Calculations on Mo5Si6O27 (space group P-1) with r2SCAN+rVV10 yield a crystal density of 3.20 g/cm³, a decomposition energy ΔE_d (compound minus competing phases) of 53 meV per atom and a cohesive energy (E_coh) of 6.07 eV per atom.